Calculated properties

At the LDA level, CaAs2O6 (space group C2/m) shows a hole effective mass m_h* harmonically averaged over directions of 1.887 mₑ. At the WC level, PbSi5C6 (space group Pmm2) shows a hole effective mass m_h* harmonically averaged over directions of 0.691 mₑ.